DFT results

double perovskite Ba2MnWO6 (space group Fm-3m) by Boltzmann equation in r2SCAN+U → share of the lattice thermal conductivity that is tunnelling between modes at 300 K by the Boltzmann equation in r2SCAN+U 7.87 %, mean width of the phonons, as a share of their frequency, at 300 K by the Boltzmann equation in r2SCAN+U 2.23 %
corundum-type Co₄Nb₂O₉ by Boltzmann equation in r2SCAN+U → share of the lattice thermal conductivity that is tunnelling between modes at 300 K by the Boltzmann equation in r2SCAN+U 16.00 %, mean width of the phonons, as a share of their frequency, in r2SCAN+U at 300 K 3.3 %
SrCaCr(PO4)2 (space group P-1) by Boltzmann equation in r2SCAN+U → share of the lattice thermal conductivity that is tunnelling between modes at 300 K by the Boltzmann equation in r2SCAN+U 18.06 %, mean width of the phonons, as a share of their frequency, at 300 K by the Boltzmann equation in r2SCAN+U 2.33 %
(VO)₂P₂O₇ (space group Pbcn) by Boltzmann equation in r2SCAN+U → share of the lattice thermal conductivity that is tunnelling between modes at 300 K by the Boltzmann equation in r2SCAN+U 8.34 %, mean width of the phonons, as a share of their frequency, in r2SCAN+U at 300 K 1.8 %
Sr6YFe(BO3)6 (space group R-3) by Boltzmann equation in r2SCAN+U → share of the lattice thermal conductivity that is tunnelling between modes at 300 K by the Boltzmann equation in r2SCAN+U 21.68 %, mean width of the phonons, as a share of their frequency, at 300 K by the Boltzmann equation in r2SCAN+U 2.76 %
VF₄ (space group P2₁/c) by Boltzmann equation in r2SCAN+U+rVV10 → share of the lattice thermal conductivity that is tunnelling between modes at 300 K by the Boltzmann equation in r2SCAN+U 17.88 %, mean width of the phonons, as a share of their frequency, in r2SCAN+U with dispersion forces at 300 K 5.2 %
Ni15Ti4O24 (space group P-3m1) by Boltzmann equation in r2SCAN+U → share of the lattice thermal conductivity that is tunnelling between modes at 300 K by the Boltzmann equation in r2SCAN+U 4.93 %, mean width of the phonons, as a share of their frequency, at 300 K by the Boltzmann equation in r2SCAN+U 1.36 %
GeVO₄ (space group I4₁md) by Boltzmann equation in r2SCAN+U → share of the lattice thermal conductivity that is tunnelling between modes at 300 K by the Boltzmann equation in r2SCAN+U 3.00 %, mean width of the phonons, as a share of their frequency, at 300 K by the Boltzmann equation in r2SCAN+U 1.50 %
CmVO₄ (space group I4₁/a) by Boltzmann equation in r2SCAN+U → share of the lattice thermal conductivity that is tunnelling between modes at 300 K by the Boltzmann equation in r2SCAN+U 4.89 %, mean width of the phonons, as a share of their frequency, in r2SCAN+U at 300 K 1.8 %
La₂MnTiO₆ (space group P2₁/c) by Boltzmann equation in r2SCAN+U → share of the lattice thermal conductivity that is tunnelling between modes at 300 K by the Boltzmann equation in r2SCAN+U 13.93 %, mean width of the phonons, as a share of their frequency, at 300 K by the Boltzmann equation in r2SCAN+U 3.58 %
Pt₂TiO₆ (space group Pbcn) by Boltzmann equation in r2SCAN+U → share of the lattice thermal conductivity that is tunnelling between modes at 300 K by the Boltzmann equation in r2SCAN+U 1.86 %, ratio of the best direction's lattice thermal conductivity to the worst's at 300 K by the Boltzmann equation in r2SCAN+U 1.59, lattice thermal conductivity in its worst direction at 300 K by the Boltzmann equation in r2SCAN+U 20.14 W/(m K), mean width of the phonons, as a share of their frequency, at 300 K by the Boltzmann equation in r2SCAN+U 0.66 %, mean lattice thermal conductivity in r2SCAN+U at 300 K 26.7 W/(m K)
ZnNiO₂ (space group R3̄m) by Boltzmann equation in r2SCAN+U → share of the lattice thermal conductivity that is tunnelling between modes at 300 K by the Boltzmann equation in r2SCAN+U 3.00 %, mean width of the phonons, as a share of their frequency, at 300 K by the Boltzmann equation in r2SCAN+U 3.50 %
GdMo₅O₈ (space group P2₁/c) by Boltzmann equation in r2SCAN+U → share of the lattice thermal conductivity that is tunnelling between modes at 300 K by the Boltzmann equation in r2SCAN+U 12.18 %, mean width of the phonons, as a share of their frequency, at 300 K by the Boltzmann equation in r2SCAN+U 1.23 %
Y₄Ni₃ZrO₁₄ (space group Pmna) by Boltzmann equation in r2SCAN+U → share of the lattice thermal conductivity that is tunnelling between modes at 300 K by the Boltzmann equation in r2SCAN+U 16.39 %, ratio of the best direction's lattice thermal conductivity to the worst's at 300 K by the Boltzmann equation in r2SCAN+U 1.30, lattice thermal conductivity in its worst direction at 300 K by the Boltzmann equation in r2SCAN+U 3.12 W/(m K), mean width of the phonons, as a share of their frequency, in r2SCAN+U at 300 K 3.0 %, mean lattice thermal conductivity in r2SCAN+U at 300 K 3.73 W/(m K)
MnPdPt₂O₆ (space group Cccm) by Boltzmann equation in r2SCAN+U → share of the lattice thermal conductivity that is tunnelling between modes at 300 K by the Boltzmann equation in r2SCAN+U 1.81 %, mean width of the phonons, as a share of their frequency, at 300 K by the Boltzmann equation in r2SCAN+U 0.72 %
Zn2Ni3O8 (space group C2/m) by Boltzmann equation in r2SCAN+U → share of the lattice thermal conductivity that is tunnelling between modes at 300 K by the Boltzmann equation in r2SCAN+U 1.75 %, ratio of the lattice thermal conductivity in r2SCAN+U at 300 K in the best direction to that in the worst 1.7, lattice thermal conductivity in r2SCAN+U at 300 K in the worst direction 12.72 W/(m K), mean width of the phonons, as a share of their frequency, in r2SCAN+U at 300 K 1.1 %, mean lattice thermal conductivity at 300 K by the Boltzmann equation in r2SCAN+U 17.47 W/(m K)